crystal & symmetry & theory & remark & result \\
\hline
inverse spinel magnesium gallate & Imma & r2SCAN meta-GGA & - & strongest infrared line 380 cm-1; strongest infrared line's intensity 961 km/mol; total infrared intensity 4476 km/mol; highest polar longitudinal frequency 752 cm-1 \\
NH4Be2(BO3)F2 & R3 & r2SCAN and r2SCAN+rVV10 & signs depend on the cell's orientation & ions' part of the Pockels coefficient (r33) -0.93 pm/V; ions' part of the Pockels coefficient (r22) -0.63 pm/V; ions' part of the Pockels coefficient (r11) 0.23 pm/V; ions' part of the Pockels coefficient (r51) -0.45 pm/V; ions' part of the Pockels coefficient (r13) 0.11 pm/V; ions' part of the Pockels coefficient (r41) -0.15 pm/V \\
thorium nitride bromide & P4/nmm & r2SCAN+rVV10 & - & theoretical least direct gap with spin-orbit coupling 2.91 eV \\
KCoPO4·H2O & Pc & r2SCAN+U and HSE06 & - & highest polar longitudinal frequency 3535 cm-1 \\
KAg2PS4 & I-42m & HSE06 hybrid DFT & - & electronic permittivity 4.97; refractive index 2.23; birefringence 0.134; reflectance below the gap 0.145; electronic polarisability 24.7 Å³ per formula unit \\
Be$_2$(AsO$_4$)(OH)·2H$_2$O & P2$_1$/c & r2SCAN+rVV10 & - & isochoric specific heat at 298 K 0.900 J/(g K) \\
tungsten diselenide & P$\bar{6}$m2 & r2SCAN and r2SCAN+rVV10 & signs depend on the cell's orientation & ions' part of the Pockels coefficient (r22) -0.04 pm/V \\
chromium metaphosphate & P2$_1$/c & r2SCAN+U & - & rms displacement along one axis at 298 K (Cr) 0.070 Å; rms displacement along one axis at 298 K (P) 0.079 Å; rms displacement along one axis at 298 K (O) 0.108 Å \\